When I41/amd TaBO4 (110) contacted by Cmcm ScGe2 (010) is calculated with r2SCAN+rVV10 with HSE06 band edges (remark: this method failed a lab check: a barrier's change between two metals on one substrate), the n-type Schottky barrier is 0.789 eV and the p-type Schottky barrier is 4.50 eV.
We ran r2SCAN+rVV10 with HSE06 band edges on C2/c LiTa3O8 (110) contacted by Im-3m Mo (110), lattice match 2 (remark: this method failed a lab check: a barrier's change between two metals on one substrate) and found that its n-type Schottky barrier is 0.805 eV and its p-type Schottky barrier is 4.10 eV.
Experimentally, Au on InAs has a Schottky barrier for holes of 0.47 eV (interface Fermi level above valence-band maximum). When Au/InAs (110) is calculated with r2SCAN with HSE06 band edges (remark: this method failed a lab check: a barrier's change between two contacts on one III–V crystal; this method failed a lab check: a barrier's change between two nitrides or other such compounds on Si or Ge), the n-type Schottky barrier is -0.247 eV and the p-type Schottky barrier is 0.496 eV.
When C2/m HgCdO2 (11-1) contacted by Fm-3m Ag (111) is calculated with r2SCAN+rVV10 with HSE06 band edges (remark: this method failed a lab check: a barrier's change between two metals on one substrate), the n-type Schottky barrier is 0.0941 eV and the p-type Schottky barrier is 1.76 eV.
When an Ir (111) coating on rock salt-type NaF (001) is calculated with r2SCAN+rVV10 with HSE06 band edges, the n-type Schottky barrier is 5.06 eV.
When Fm-3m Al(111) on Immm K2PtS2(001) is calculated with r2SCAN+rVV10 with HSE06 band edges (remark: this method failed a lab check: a barrier's change between two metals on one substrate), the n-type Schottky barrier is 1.85 eV and the p-type Schottky barrier is 0.559 eV.
When Ni(111) on LiNbO3(11−20) (lithium niobate structure) is calculated with r2SCAN+rVV10 with HSE06 band edges, the n-type Schottky barrier is 1.04 eV.
We ran r2SCAN+rVV10 with HSE06 band edges on Pa-3 RuTe2 (111) contacted by Fd-3m YNi2 (111) (remark: this method failed a lab check: a barrier's change between two metals on one substrate) and found that its n-type Schottky barrier is -0.240 eV and its p-type Schottky barrier is 0.941 eV.
We ran r2SCAN+rVV10 with HSE06 band edges on Fddd SrN6 (001) contacted by P63/mmc Dy (10-10) (remark: this method failed a lab check: a barrier's change between two metals on one substrate; 4f levels left out) and found that its n-type Schottky barrier is 0.379 eV and its p-type Schottky barrier is 4.53 eV.
As measured, Cu on ZrO2 has a Schottky barrier for electrons of 3.25 eV (ALD film on (100) Si, internal photoemission). When a Cu (111) coating on ZrO2 (210) (polar orthorhombic hafnia type) is calculated with r2SCAN+rVV10 with HSE06 band edges, the n-type Schottky barrier is 2.06 eV.
We ran r2SCAN+rVV10 with HSE06 band edges on Fm-3m Cu(110) on P63/mmc MoTe2(0001), fit 2 (remark: this method failed a lab check: a barrier's change between two metals on one substrate) and found that its n-type Schottky barrier is 0.278 eV and its p-type Schottky barrier is 0.931 eV.
When P4mm PbTiO3 (100) contacted by Fm-3m PtSn2 (111), lattice match 2 is calculated with r2SCAN+rVV10 with HSE06 band edges (remark: this method failed a lab check: a barrier's change between two metals on one substrate), the n-type Schottky barrier is 0.463 eV and the p-type Schottky barrier is 2.39 eV.